Computed values

cubic ZnTe, Mn_i / r2SCAN+rVV10 (remark: the guest may have taken a host atom's site) / Q_Bader(Mn), q = +1 0.85 e / Q_Bader(Mn), q = 0 0.87 e
InAlP2 (space group P-4m2), interstitial Mn / DFT-r2SCAN / Q_Bader(Mn), q = +2 0.94 e / Q_Bader(Mn), q = +1 0.76 e / Q_Bader(Mn), q = 0 0.58 e